{"formula": "CoGe", "sg": "Pnma", "case": "on the lattice of CoSi", "xc": "LDA", "near-Fermi-level density of states (DOS, window half-width ≈ 0.4 eV) [states/eV per atom]": 0.582, "max. atomic spin moment ms [μ_B]": 0.000}
{"formula": "ordered Sc4ZrZn0.5Hg0.5", "sg": "I4/mmm", "case": "-1% uniaxial strain along [110]", "xc": "PBEsol", "near-Fermi-level density of states (DOS, window half-width ≈ 0.4 eV) [states/eV per atom]": 1.343, "strain-induced change in total energy [meV/atom]": 0.512, "applied uniaxial stress (σ > 0 for tension) [GPa]": -0.808}